First-principles data

r2SCAN+rVV10 gives AlZnSbTe (space group I2_12_12_1) a D_calc of 4.94 g/cc and a cohesive energy of 3.03 eV per atom. r²SCAN predicts that the (112) surface plane of cobalt germanide Co5Ge (space group Cmme) has a WF of 4.62 eV. r2SCAN+rVV10 gives In2SbAs (space group P2_12_12_1) a bulk modulus K of 27 GPa. r²SCAN predicts that pyrite-type MgSe2 has a cell volume per atom of 22.6 Å^3/atom.